According to PBEsol, Mg3ZnSi4N8 (R-3m) has a hole effective mass m_h* harmonically averaged over directions of 0.914 mₑ.